DFT results

An O atom (bonded to 2 Ga and 1 Zn; 2.78 Å from the defect) at an O vacancy (charge 0; the missing O was bonded to 1 In, 1 Ga and 1 Zn; nearest metals Ga at 1.5 Å, In at 1.9 Å, Zn at 3.0 Å, Zn at 3.4 Å and Zn at 3.7 Å) in low-density amorphous structure of InGaZnO4 at 5.24 grams per cubic centimetre was studied in r2SCAN meta-GGA (remark: not checked against measurements; a learned potential made the glass; with the core hole its sign may differ), where its O 1s binding energy shift without final-state effects, relative to the O average in the defect-free film equals -0.02 eV and its initial-state oxygen 1s core-electron binding energy minus that of the same atom without the defect equals 0.17 eV.